Calculated properties

step SiH$_{3}$N(CH$_{3}$)$_{2}$* → SiH$_{2}$N(CH$_{3}$)$_{2}$* + H* on Cp-precovered CoSi(100) (Co/Si termination, 1.9 Cp nm⁻²), periodic surface cell of 1.56 square nanometres / harmonic transition-state theory on RPBE//rev-vdW-DF2 (remark: may be too fast, as any rise to the separated fragments isn't counted) / base-10 logarithm of the reaction probability per incident gas molecule at 300 °C, if not blocked by the layer: -2.2
α-PdCl$_{2}$, (110) surface, top Pd atom (originally bonded to 4 Cl) carrying 2 Me2amd (the surface has 2 Cl fewer; Me2amd = N,N'-dimethylacetamidinate), in-plane supercell area: 1.55 nm2 / r²SCAN+rVV10 / Bader charge on Pd: 0.75 e / total Bader charge of the ligands: -0.38 e / Pd atom outward displacement: 1.67 Å / shortest bond length between the Pd atom and the surface: 2.32 Å / number of surface atoms still bonded to the Pd atom: 2
MoSi$_{2}$ (I4/mmm), 0.2 at.% Mo-rich / PBEsol + transition-state theory with r²SCAN vibrations (remark: the same calculation in r2SCAN missed its lab check on diffusion in compounds; a lower path may exist; may not be converged with the cell's size) / E$_{a}$ of Mo net-transport diffusivity (not tracer) at 300 °C, ∥ c: 2.96 eV / log10 D_Mo (cm²/s) at 100 °C, ∥ c, net transport, not tracer: -43.8 / log10 D_Mo (cm²/s) at 300 °C, ∥ c, net transport, not tracer: -29.8 / log10 D_Mo (cm²/s) at 400 °C, ∥ c, net transport, not tracer: -25.9
pristine Si(100) in the p(2×2) buckled-dimer reconstruction after an uptake of 1.7 HF nm⁻², recoil ejection of SiF from the surface, recoil group: whole SiF, direction: outward normal, Si-Si bonds to surface: 3, depth of group's Si below highest atom: 1.50 Å, cell: 1.18 nm², temperature: 0 K / r²SCAN molecular dynamics (remark: not checked against measurements) / estimated asymptotic outward kinetic energy of SiF for an initial recoil energy of 8.453 eV: 0.35 eV / estimated asymptotic outward kinetic energy of SiF for an initial recoil energy of 9.068 eV: 1.17 eV
stepped V(110) surface with a single Zr adatom at a close-packed step / transition-state theory on PBEsol (remark: the same calculation in r2SCAN+rVV10 missed its lab check on barriers; only a scale, as the barrier is under 3 kT) / terrace hopping rate per path at 250 °C: 1.9e+11 s⁻¹ / terrace hopping rate per path at 400 °C: 3.3e+11 s⁻¹
amorphous 5:1:6 indium-gallium-zinc oxide, Zn atom (neighbours O at 1.92, 1.94, 1.96 and 2.10 Å; nearest metal Zn at 3.05 Å; 1.87 Å from the defect) at an O vacancy (charge +2; the missing O was bonded to 1 In, 1 Ga and 2 Zn; nearest metals Zn at 1.9 Å, Zn at 2.2 Å, Ga at 2.4 Å, In at 2.6 Å and Zn at 3.1 Å) / r²SCAN ΔSCF (remark: not checked against measurements; a learned potential made the glass; without the cell's charged background, about 0.2 eV higher per unit of positive charge) / Zn 2p chemical shift in binding energy, referenced to the average of all Zn sites in the defect-free film: 0.35 eV
yttrium adatom on free-standing single-layer 1T-PtSe$_{2}$ / rev-vdW-DF2 (remark: depends on the cell's size; the same atoms are lower as another defect; not checked against measurements) / neutral formation energy referenced to hcp Y: -0.62 eV
amorphous Ga2O3, O atom (bonded to 3 Ga; 3.56 Å from the defect) at interstitial H (charge -1; as H on metal; nearest metals Ga at 1.6 Å, Ga at 2.5 Å, Ga at 3.0 Å, Ga at 3.2 Å and Ga at 3.3 Å) / r²SCAN (remark: such values missed their lab check; a learned potential made the glass; usually not the lowest form at this charge; includes a lasting rearrangement of the glass) / ¹⁷O NMR quadrupolar coupling parameter C_Q: 5.40 MHz / quadrupole asymmetry parameter η: 0.29
Ag segregated to the (21$\bar{3}$1) twin boundary of hcp Ru, A = 0.93 nm² per solute / RPBE (remark: the same calculation in r2SCAN missed its lab check) / segregation energy at the most stable site, relative to a substitutional site in bulk Ru (negative = favorable segregation): -0.91 eV
MgZnO$_{2}$ (space group 26, Pmc2₁) with an Nb concentration of 6.6×10²⁰ cm⁻³ on Mg sites (3.12% of them), periodically doped ordered alloy, neutral impurities, r2SCAN cell parameters from before doping, excluding SOC / LAK on r²SCAN geometries (remark: the same calculation in HSE06 missed its lab check) / calculated Δ(E$_{C}$ − E$_{V}$) on doping for the host-like band edges: -0.016 eV
Sb at the Σ13 (510)[001] symmetric tilt grain boundary in bcc Mo, A = 0.76 nm² per solute / r²SCAN (remark: only its sign was checked against measurements) / Δ(2γ_int) per solute atom in the Rice-Wang model, solute in the as-cleaved position (negative = embrittling): -2.07 eV / areal change in separation energy caused by the solute, with no solute rearrangement to other sites on the fracture surface: -0.44 J m-2
the reaction W(C6H6)* + O* → W* + cyclo[CH(O)CHCHCHCHCH]* on W(110) / r²SCAN+rVV10//rev-vdW-DF2 (remark: the same calculation in rev-vdW-DF2 missed its lab check; an adsorbate's ring lies on the surface, and has nearly left its metal; the barrier may be far too high, as the path may not begin at the reactant's lowest pose; only an estimate, as no saddle converged) / activation energy E$_{a}$ (reference: reactants adsorbed separately): 2.66 eV
the aqueous cleavage of the Si-O bond of Si(CF3)(OH)2-OSiH3 (a cluster model of a low-k film or a silane's monolayer) by HF, 3 further explicit waters, etchant at 1 mol/L, associative path / r²SCAN-D4/SMD//B3LYP-D4 (remark: this method missed its lab check) / relative Gibbs energy of the pre-reactive complex (25 °C, separated reactants as zero): 8.3 kJ mol⁻¹ / ΔG(separated reactants → TS1) for Si-F formation with 2 H transfers at 25 °C: 24.5 kJ mol⁻¹ / ΔG(INT1, adduct) at 25 °C relative to separated reactants: 2.6 kJ mol⁻¹ / free energy of intermediate 2 (an adduct) with respect to the isolated reactants at 25 °C: 24.3 kJ mol⁻¹ / relative free energy of the product complex (PC) at 25 °C, with the sum of the isolated reactants set to zero: 13.2 kJ mol⁻¹
gas-phase reaction of MoBr$_{4}$ with CH$_{3}$CH$_{2}$I giving the oxidative-addition product Mo(C$_{2}$H$_{5}$)Br$_{4}$I / PBE0-D3(BJ) on a saddle from the learned potential OrbMol-v2 (remark: not checked against measurements; DFT didn't confirm this saddle; backside and radical paths weren't searched) / E(TS) − E(separated reactants), triplet path: 158.5 kJ mol⁻¹
MgSiO$_{3}$ (amorphous), one triplet O2 molecule, most favorable site in one cell, center to nearest glass atom 2.6 Å before insertion, shortest contact after insertion 2.31 Å for O–Mg / r²SCAN on r²SCAN+rVV10 geometries (remark: not checked against measurements; a learned potential made the glass; bonds of the glass change; the search can miss sites where the gas takes an electron or reacts) / ΔE$_{sol}$ (free gas → dissolved state, negative if exothermic): 0.29 eV
loss of one Cl atom from adsorbed SiHCl$_{3}$ to the Rh(100) surface, leaving SiHCl$_{2}$* and Cl* / harmonic transition-state theory on RPBE//rev-vdW-DF2 (remark: it probably has a faster way to split; further bonds break past the saddle) / log10 k$_{b}$ (s⁻¹ per site, unit coverages) at 300 °C: -3.8 / log10 of the reactive sticking coefficient at 300 °C: -11.2
NH$_{3}$-promoted aqueous Ge-Ge hydrolysis in germanium modeled as the Ge(GeH$_{3}$)$_{3}$-GeH$_{3}$ cluster, microsolvated by 3 additional H2O, c(etchant) = 1 mol/L, direct path without an adduct / ωB97M-V/C-PCM//B3LYP-D4 (remark: this method missed its lab check; ωB97M-V's barriers for Ge and SiGe are far above those from measured etch rates) / Gibbs free energy of activation ΔG‡ at 25 °C for the greatest climb from the reactants or any previously reached minimum: 156.4 kJ mol⁻¹ / log10 k (Eyring, per bond, k in s⁻¹, 25 °C, 1 M etchant): -14.6
wurtzite GaN with Sr on 4.17% of the cation sites and Ge on 4.17% of the cation sites, stress-free, one quasi-random Ga44Sr2Ge2N48 cell, lowest unconstrained path found for polarization reversal in 48 formula units / HSE06 on r²SCAN+rVV10 geometries (remark: not checked against measurements) / transition-state energy for polarization switching, relative to the initial polar state: 99.9 meV per formula unit
bare β-Si$_{3}$N$_{4}$ (10$\bar{1}$0) surface, C atom (in C6H6N; bonded to H and 2 C; one of 4 alike) of reacted aniline (split into C6H6N (on Si) and H (on N)), surface coverage 0.76 nm⁻² / r²SCAN on r²SCAN+rVV10 geometries (remark: other products may be lower; less sure, as electrons probably drifted into a level that the hole pulls down) / Bader atomic charge q(C) in the core-hole final state, hole charge counted: -1.24 e / change in adsorbate Bader electron population from the ground state to the core-hole state (overestimates electron transfer): 0.23
OH-terminated amorphous Al$_{2}$O$_{3}$ (7.2 OH nm⁻²), F atom (in a molecule with no bond to the surface; bonded to C; F-C 1.35 Å; one of 2 alike) of intact adsorbed hexafluorobutadiene, surface coverage 0.90 nm⁻² / PBEsol ΔSCF on r²SCAN+rVV10 geometries (remark: its lab check passed, but had no case like this; one small patch, and a learned potential made the glass; the surface is metastable, as it has a lower form) / F 1s binding energy (referenced to the vacuum level of the adsorbate-free surface, calibrated to one measured line): 692.40 eV
hexagonal La$_{2}$O$_{3}$, B at the La position / r²SCAN (remark: this charge state isn't settled) / Q$_{Bader}$(B), q = +3: 2.40 e / Q$_{Bader}$(B), q = +2: 2.40 e / Q$_{Bader}$(B), q = 0: 2.38 e / Q$_{Bader}$(B), q = -1: 2.38 e / Q$_{Bader}$(B), q = -4: 0.12 e
C (Fd-3m), N on C's site next to O on C's site, charge 0, Cs symmetry, atom: the defect's O, with 2 C as neighbours / r²SCAN / ω$_{E}$ (stiffest axis, all other atoms clamped): 858 cm⁻¹ / ν̃_E (intermediate-stiffness axis, all other atoms fixed): 755 cm⁻¹ / Einstein wavenumber along the softest principal axis (all other atoms fixed): 530 cm⁻¹
diamond(110):H, neutral As atom on C's site, 1.07 nm² simulation cell / r²SCAN+rVV10 (remark: a carrier lies partly on the slab's underside) / mean As–host bond distance, layer 1, with the site's H absent: 1.91 Å
wurtzite-type AlN with strontium substituted on 12.5% and tin on 12.5% of the cation sites, stress-free, single Al$_{36}$Sr$_{6}$Sn$_{6}$N$_{48}$ special quasirandom structure, collective polarization reversal through the hexagonal-BN-like intermediate / LDA (remark: the same calculation in r2SCAN+rVV10 missed its lab check; real films switch at far lower fields) / intrinsic coercive field from the maximum slope of the switching path, forward: 37.6 MV/cm / intrinsic coercive field from max. dE/dP along the path, backward switching: 39.2 MV/cm
bixbyite In$_{2}$O$_{3}$ (Ia$\bar{3}$), complex formed by C at the O position and W at the In position, charge +3, on the In site with 6 O at 2.13 to 2.23 Å, atom: O with 1 C at 1.53 Å, 1 W at 2.01 Å and 1 In at 2.47 Å, 1.5 Å from the defect / PBEsol ΔSCF on r²SCAN geometries (remark: such values missed their lab check) / E$_{B}$(O 1s) − E$_{B}$(O 1s, perfect crystal): 2.91 eV
In-Zn-O in the amorphous phase (In:Zn at. ratio 1:5), O atom (bonded to 1 In and 3 Zn; 3.62 Å from the defect) at an O vacancy (charge +2; the missing O was bonded to 1 In and 3 Zn; nearest metals Zn at 2.2 Å, In at 2.3 Å, Zn at 2.3 Å, Zn at 2.5 Å and Zn at 3.3 Å) / LAK on r²SCAN geometries (remark: such values missed their lab check; a learned potential made the glass) / ¹⁷O NMR quadrupolar coupling parameter C_Q: 3.30 MHz
O vacancy with added F near the interface of SiO$_{2}$ on the polar faces of 4H-SiC, 3.1 Å into a-SiO$_{2}$ from interface 1, SiO$_{2}$/4H-SiC(0001) (Si face) / r²SCAN (remark: one site in one model; shallow levels aren't counted) / equilibrium charge state for E$_{F}$ = E$_{VBM}$ of 4H-SiC: 1 e / stable charge state for E$_{F}$ at the 4H-SiC conduction band minimum: -1 e
hydroxylated monoclinic HfO2(-111), with 2.3 terminal OH and 2.3 bridging OH per nm², band of the antisymmetric Hf-O stretch of O bonded to three Hf and Ru (mixed with the Hf-O stretch of O bonded to two Hf and Ru; the lower in wavenumber of 2 such; 2 modes per cell) at the reacting site after the step O-H* + RuCp2 → O-Ru(C5H5)* + CpH, 1.3 nm² cell / r²SCAN+rVV10 (remark: such values missed their lab check in r2SCAN+rVV10; the product may have lower forms) / position of the band's lowest-lying mode in the harmonic approximation: 501 cm⁻¹ / ω$_{harm}$ (highest mode of the band): 527 cm⁻¹
the reaction SiH2CH2CHCH2* → SiHCH2CHCH2* + H* on Ni/Si-terminated NiSi(010) (axes b < a < c) / harmonic transition-state theory on optB88-vdW//rev-vdW-DF2 (remark: the same calculation in rev-vdW-DF2 missed its lab check on barriers) / log10 k$_{f}$(200 °C) in s⁻¹: 11.0 / log10 k$_{f}$(300 °C) in s⁻¹: 11.4 / log10 k$_{f}$(400 °C) in s⁻¹: 11.7 / log10 k$_{b}$ (s⁻¹ per site, unit coverages) at 300 °C: 9.0
single Na atom adsorbed on Ti(0001) / PBEsol (remark: the program warned about an electronic state) / nearest-neighbor Ti distance at the lowest-energy site: 2.93 Å / perpendicular height over the clean surface's highest atom, in the most favorable site: 2.72 Å / unsigned Hirshfeld spin moment of the adatom in its ground-state adsorption site: 0.01 μB
Zn in place of one N atom 4.8 Å below the N-terminated ε-TaN(10-11) surface / BEEF-vdW on rescaled rev-vdW-DF2 geometries (remark: the same calculation in rev-vdW-DF2 missed its lab check on pure metals) / substitution energy of Zn for N, Zn from solid Zn, N returned to gaseous NH$_{3}$ minus 3/2 H$_{2}$: 7.28 eV
thermal ALD of Mo5Si3 on Si-terminated Mo5Si3(110) from MoH2Cp2, then SiH4, doses: 10 Pa for 2 s then 100 Pa for 10 s, with 5 s purges / a mean-field microkinetic model on rev-vdW-DF2 (worse than guessing on published processes) (remark: this model missed its lab check; the model has no sink for the precursor's carbon, so any that stays limits growth; no growth of Mo5Si3, with solid SiC favoured; that may be false, as this functional puts deposition too far uphill) / net Mo gain per ALD cycle at a substrate temperature of 400 °C: 0.00 atoms/nm² / net Si gain per ALD cycle at a substrate temperature of 400 °C: 0.00 atoms/nm²